Simulation summary

Compound, Space group, System, Theory, Result
ScGa2AlO6, R3, +3.6% shear strain between [11-20] and [1-100], PBE, theoretical minimum direct band gap 3.885 eV
Co3NiCu2, Cm, +2% uniaxial strain along [010], MACE-MPA-0 (machine-learned potential), "energy difference ΔE with respect to the unstrained lattice 3.070 meV/atom; uniaxial stress (+ tensile, − compressive) 4.207 GPa"
ScAlN2, P-4m2, -, PBEsol, lowest zone-center optical phonon frequency (negative if imaginary) 268.6 1/cm; one-third of the trace of the high-frequency dielectric tensor 5.971; n_∞ (orientational average) 2.444; optical birefringence (extraordinary minus ordinary) 0.037
Ga5P2Bi3, Imm2, -, PBE, maximum first-shell bond length around bismuth 2.796 Å
TaTi3Si4, Pm, -, vdW-DF-cx, "near-Fermi-level density of states (DOS, window half-width ≈ 0.2 eV) 0.480 states/eV per atom"
C14 TiMn2, -, (0001)-plane biaxial strain: +2.4%, r2SCAN, magnetization M 1.6 Bohr magnetons per atom
CsLi3S2, P-3m1, -, PW91, theoretical minimum direct band gap 2.860 eV
B2AsP, R3m, -, GFN1-xTB (tight binding), theoretical bandgap energy 1.7 eV